Calculated properties

| Formula | Case | Method | on-site spring constant k_min of nickel in the most compliant direction [eV/Å²] | on-site IFC of Ni (intermediate axis) [eV/Å²] | Maximum principal value of the onsite force-constant tensor Φii of the nickel atom [eV/Å²] |
|---|---|---|---|---|---|
| monoclinic zirconium oxide | Niᵢ defect, net charge +2 e | r2SCAN meta-GGA | 10.0 | 32.4 | 35.6 |
| aluminium arsenide (AlAs) | Ni_Al defect, neutral defect with 3 unpaired electrons | r2SCAN meta-GGA | 8.5 | 8.6 | 8.6 |